Within LDA, AlBSb2 [Amm2] (remark: doubtful) is found to have a density of states within about 0.4 eV of the Fermi level of 0.321 states/eV per atom.
CaMgSi [Pnma] (+0.8% [001] uniaxial strain) was studied in PET-OMat-S+D3(BJ) (machine-learned potential), where its energy relative to the unstrained cell equals 0.365 meV/atom and its uniaxial stress, positive in tension equals 0.663 GPa.
Within PET-OMAD-S (machine-learned potential), Ruddlesden-Popper Sr3Mo2O7 is found to have a volume of 13.2 Å³ per atom.
Within LDA, SrCd2As2 [P-3m1] is found to have a formation energy of -0.66 eV per atom.